DFT results

With r²SCAN, we obtain for the (20-21)[1-210] symmetric tilt grain boundary in hcp Ru (remark: this method missed its lab check) a grain boundary energy of 1.03 J/m² and an excess volume per area of 0.12 Å.